transition-state theory on CCSD(T)//PBE0-D3(BJ) run on gas-phase reaction Zr(NiPr2)(OMe)3 → ZrH(OMe)3 + iPrN=CMe2 (remark: not checked against measurements; the saddle lies below the separated products) finished: log10 of the high-pressure-limit rate constant in s⁻¹ at 200 °C = -5.5, log10 of the high-pressure-limit rate constant in s⁻¹ at 300 °C = -2.3, log10 of the high-pressure-limit rate constant in s⁻¹ at 400 °C = -0.1
HSE06 on r²SCAN geometries run on amorphous phase of In-Ga-Zn-O with 2:2:1 cation stoichiometry, O atom (bonded to 1 In and 2 Ga; 3.22 Å from the defect) at interstitial H (charge +1; as a hydroxyl; nearest metals Ga at 2.3 Å, Zn at 2.5 Å, Zn at 2.9 Å, In at 3.0 Å and In at 3.1 Å) (remark: such values missed their lab check; a learned potential made the glass) finished: ¹⁷O NMR quadrupolar coupling parameter C_Q = -4.19 MHz
transition-state theory on optB88-vdW//r²SCAN+rVV10 run on amorphous Al2O3 with 7.2 OH per nm², dicarbonyl(methylcyclopentadienyl)(nitrosyl)molybdenum adsorbed on a full inhibitor layer of aniline (bound by aniline + OH* → C6H6N* + H2O; 4.5 per nm²), 1.11 nm² cell, gas at 10 Pa (remark: not checked against measurements; one patch of a glass that a learned potential made; the slab has a lower form; with estimated vibrations) finished: base-10 logarithm of the equilibrium fractional coverage of the intact adsorbate at 250 °C, without reactions = -7.5
HSE06 on r²SCAN geometries run on amorphous Ga2O3 (a-Ga2O3), O atom (bonded to 3 Ga; 3.21 Å from the defect) at an O vacancy (charge 0; the missing O was bonded to 3 Ga; nearest metals Ga at 1.5 Å, Ga at 1.6 Å, Ga at 2.5 Å, Ga at 3.3 Å and Ga at 3.3 Å) (remark: such values missed their lab check; a learned potential made the glass) finished: ¹⁷O NMR quadrupolar coupling parameter C_Q = 4.08 MHz
r2SCAN meta-GGA run on In at the Cu(111)/TiN(111) coincidence interface with N-terminated TiN, one solute atom per 0.66 nm², matched at 4:3 surface cells, rotated by 30°, TiN strained by -2.4% and -2.4% (remark: not checked against measurements; an idealized interface, with no sites tried inside the TiN) finished: ΔE_seg for the most stable segregation site, bulk Cu substitutional reference (negative = attractive) = 0.01 eV
ωB97M-V/SMD//B3LYP-D4 with 12 explicit outer waters run on aqueous ligand substitution [SnF(OH)3(H2O)2] + HF → [SnF2(OH)2(H2O)2] + H2O (remark: not checked against measurements, and ωB97M-V/SMD's mean absolute error on binding constants is 1.8 log units) finished: log_10 K (25 °C) = 6.8, standard molar Gibbs energy of reaction at 25 °C = -38.5 kJ/mol
RPBE//r²SCAN+rVV10 run on initially bare Al(100), after adsorbing 18.9 O per nm², removal of one surface atom as AlO(g), 1.27 nm² cell (remark: not checked against measurements; a rebuilt layer, which a real surface needn't reach; an upper bound) finished: energy of removal at the most favourable site found, using surface ligands where any are needed = 5.40 eV
r²SCAN-D4//ωB97X-D3(BJ) run on gas-phase dissociative ionization e⁻ + SnMe3(NHMe) → SnMe2(NHMe)⁺ + CH3 + 2 e⁻ (remark: not checked against measurements) finished: thermodynamic threshold energy at 0 K = 8.65 eV